formula & symmetry & theory & result \\
\hline
Ag2GeSeS2 & Cc & DFT (r2SCAN) & B$_{0}$ 53 GPa \\
Y$_{5}$Cd$_{4}$Al & P4/mmm & DFT (r2SCAN) & rigidity modulus 34 GPa; Young's modulus 86 GPa \\